Simulation summary

Compound  Symmetry  Method  Remark  Result
orthorhombic Bi2TiO5 (bismuth titanium oxide)  #36  r2SCAN meta-GGA  signs depend on the cell's orientation  Pockels tensor component r42 5.89 pm/V; Pockels tensor component r23 5.08 pm/V; Pockels tensor component r13 -0.84 pm/V; Pockels tensor component r51 0.83 pm/V; Pockels tensor component r33 -0.34 pm/V
orthorhombic Se  #20  r²SCAN and r²SCAN+rVV10  signs depend on the cell's orientation  Pockels tensor component r63 -3.87 pm/V; Pockels tensor component r41 -3.07 pm/V; Pockels tensor component r52 -2.84 pm/V
hexagonal LaTa7O19 (lanthanum tantalum oxide)  #188  r2SCAN meta-GGA  signs depend on the cell's orientation  Pockels tensor component r22 -0.39 pm/V
triclinic SnSb2Se5  #1  r²SCAN and r²SCAN+rVV10  signs depend on the cell's orientation  Pockels tensor component r31 1.16 pm/V; Pockels tensor component r13 1.09 pm/V; Pockels tensor component r12 -0.84 pm/V; Pockels tensor component r62 -0.77 pm/V; Pockels tensor component r61 0.21 pm/V; Pockels tensor component r22 0.02 pm/V
tetragonal IrTaO4 (iridium tantalum oxide)  #109  r2SCAN meta-GGA  signs depend on the cell's orientation  Pockels tensor component r33 -2.76 pm/V; Pockels tensor component r51 -2.33 pm/V; Pockels tensor component r13 1.98 pm/V
tetragonal CuMg2InS4 (copper magnesium indium sulfide)  #121  r2SCAN meta-GGA  signs depend on the cell's orientation  Pockels tensor component r63 -1.36 pm/V; Pockels tensor component r41 0.64 pm/V
orthorhombic GeO2  #40  r2SCAN meta-GGA  signs depend on the cell's orientation  Pockels tensor component r42 -1.74 pm/V; Pockels tensor component r13 1.71 pm/V; Pockels tensor component r51 1.68 pm/V; Pockels tensor component r23 -1.46 pm/V; Pockels tensor component r33 -0.18 pm/V
monoclinic AgGaTeSe  #9  r²SCAN and r²SCAN+rVV10  signs depend on the cell's orientation  Pockels tensor component r62 0.79 pm/V; Pockels tensor component r21 0.68 pm/V; Pockels tensor component r11 0.68 pm/V; Pockels tensor component r33 -0.22 pm/V
rhombohedral Sc2Zr5O13 (scandium zirconium oxide)  #146  r2SCAN meta-GGA  signs depend on the cell's orientation  Pockels tensor component r13 0.86 pm/V; Pockels tensor component r33 0.38 pm/V; Pockels tensor component r51 0.16 pm/V; Pockels tensor component r22 -0.16 pm/V; Pockels tensor component r11 -0.15 pm/V; Pockels tensor component r41 0.03 pm/V
CaAl2Si2O8  P21  r2SCAN meta-GGA  signs depend on the cell's orientation  Pockels tensor component r12 -0.08 pm/V; Pockels tensor component r41 -0.06 pm/V
tetragonal MgGa2S4 (magnesium gallium sulfide)  #82  r2SCAN meta-GGA  signs depend on the cell's orientation  Pockels tensor component r41 2.12 pm/V; Pockels tensor component r63 1.97 pm/V; Pockels tensor component r13 0.32 pm/V; Pockels tensor component r51 0.11 pm/V
triclinic Ba2As6O11  #1  r2SCAN meta-GGA  signs depend on the cell's orientation  Pockels tensor component r21 -0.34 pm/V; Pockels tensor component r53 -0.25 pm/V; Pockels tensor component r41 0.07 pm/V; Pockels tensor component r52 -0.03 pm/V; Pockels tensor component r31 0.01 pm/V; Pockels tensor component r51 0.01 pm/V
hexagonal In3PO4  #173  r2SCAN meta-GGA  signs depend on the cell's orientation  Pockels tensor component r51 5.91 pm/V; Pockels tensor component r33 4.44 pm/V; Pockels tensor component r13 1.20 pm/V; Pockels tensor component r41 0.56 pm/V
tetragonal Na4SnS4 (sodium tin sulfide)  #114  r2SCAN meta-GGA  signs depend on the cell's orientation  Pockels tensor component r41 -1.31 pm/V; Pockels tensor component r63 -1.07 pm/V
cubic RhPSe  #198  r2SCAN meta-GGA  signs depend on the cell's orientation  Pockels tensor component r41 0.11 pm/V
orthorhombic C11H10Cl2N4OZn  #43  r²SCAN and r²SCAN+rVV10  signs depend on the cell's orientation  Pockels tensor component r33 3.64 pm/V; Pockels tensor component r13 2.45 pm/V; Pockels tensor component r51 2.24 pm/V; Pockels tensor component r23 -0.65 pm/V; Pockels tensor component r42 -0.30 pm/V